DFT-PBEsol run on MgZr2Rh (P4mm, No. 99), under uniaxial strain of +1.5% in the [110] direction (remark: without LO-TO splitting) finished: ω_max(Γ) = 284 cm⁻¹
DFT-r2SCAN run on Ca6SnO8 (Fm-3m, No. 225) (remark: without LO-TO splitting) finished: ω_max(Γ) = 544 cm⁻¹
DFT-HSE06 run on CsAg2I3 (Immm, No. 71) (remark: without LO-TO splitting) finished: ω_max(Γ) = 113 cm⁻¹
PET-OMAD-S+D3(BJ) (machine-learned potential) run on InGaAlP3 (Imm2, No. 44) (remark: without LO-TO splitting) finished: ω_max(Γ) = 435 cm⁻¹
DFT-r2SCAN run on AlPdAu6 (I4/mmm, No. 139) (remark: without LO-TO splitting) finished: ω_max(Γ) = 211 cm⁻¹
DFT-HSE06 run on NbFe2In (Fm-3m, No. 225), +2% biaxial strain parallel to (110), zero out-of-plane strain (remark: without LO-TO splitting) finished: ω_max(Γ) = 268 cm⁻¹
PET-MAD-S 1.6 (machine-learned potential) run on K2CdSnBi2 (P3m1, No. 156) (remark: without LO-TO splitting) finished: ω_max(Γ) = 147 cm⁻¹
rVV10 run on Li2H6PtO6 (P-3, No. 147), under biaxial strain of -0.75% in the (0001) plane (remark: without LO-TO splitting) finished: ω_max(Γ) = 3403 cm⁻¹
DFT-PBEsol run on La4SnGe3 (Cm, No. 8), under biaxial strain of -2% in the (010) plane (remark: without LO-TO splitting) finished: ω_max(Γ) = 178 cm⁻¹
SevenNet-0 (machine-learned potential) run on LaIr2B2N (I4/mmm, No. 139), +1.6% strain along the [001] axis, no transverse cell relaxation (remark: without LO-TO splitting) finished: ω_max(Γ) = 710 cm⁻¹
DFT-PBEsol run on BaLa3 (P4/mmm, No. 123) (remark: without LO-TO splitting) finished: ω_max(Γ) = 102 cm⁻¹
r2SCAN+D3(BJ) run on tin ditelluride (SnTe2) (P21/c, No. 14) (remark: without LO-TO splitting) finished: ω_max(Γ) = 199 cm⁻¹
MACE-MPA-0 (machine-learned potential) run on PbCd2Se3 (Imm2, No. 44) (remark: without LO-TO splitting) finished: ω_max(Γ) = 150 cm⁻¹
MACE-MPA-0 (machine-learned potential) run on HfZrCo2Zn (Imm2, No. 44), under uniaxial strain of +2.25% in the [010] direction (remark: without LO-TO splitting) finished: ω_max(Γ) = 246 cm⁻¹
CHGNet 0.3.0 (machine-learned potential) run on Ag6AsPS8 (Pm, No. 6), under uniaxial strain of -0.8% in the [100] direction (remark: without LO-TO splitting) finished: ω_max(Γ) = 374 cm⁻¹
SevenNet-0 (machine-learned potential) run on HfTi2PtAu2Al3 (Amm2) (remark: without LO-TO splitting) finished: ω_max(Γ) = 357 cm⁻¹
DFT-r2SCAN run on TiNbZn2 (P4/mmm), +1% uniaxial strain along [100] (remark: without LO-TO splitting) finished: ω_max(Γ) = 292 cm⁻¹
DFT-PBEsol run on Ra2ZnSeO6 (Fm-3m, No. 225) (remark: without LO-TO splitting) finished: ω_max(Γ) = 564 cm⁻¹
PET-OMat-S (machine-learned potential) run on HfRhPtGa (I-4m2, No. 119) (remark: without LO-TO splitting) finished: ω_max(Γ) = 187 cm⁻¹
DFT-PBEsol run on LaHgSbO (P4/nmm, No. 129), fixed LaHgAsO cell (remark: without LO-TO splitting) finished: ω_max(Γ) = 375 cm⁻¹
DFT-r2SCAN run on InAl4N5 (R-3m, No. 166), under biaxial strain of -0.8% in the (0001) plane (remark: without LO-TO splitting) finished: ω_max(Γ) = 830 cm⁻¹
PET-OMat-S (machine-learned potential) run on BaCu2Bi2 (P4/nmm, No. 129) (remark: without LO-TO splitting) finished: ω_max(Γ) = 151 cm⁻¹
DFT-r2SCAN run on Ge6Se2Te3S (C2, No. 5) (remark: without LO-TO splitting) finished: ω_max(Γ) = 262 cm⁻¹
MACE-MPA-0 (machine-learned potential) run on Ba2CuO3 (Immm, No. 71) (remark: without LO-TO splitting) finished: ω_max(Γ) = 440 cm⁻¹